Computed values

CCHCHCHCCHCH2CO on the (211) surface of rhodium; rev-vdW-DF2; shortest C-Rh distance (adsorbate C, surface Rh) 1.97 Å; shortest O-Rh distance (adsorbate O, surface Rh) 2.15 Å; largest C-C bond length inside the adsorbate 1.53 Å; d(C–O) in the adsorbate 1.28 Å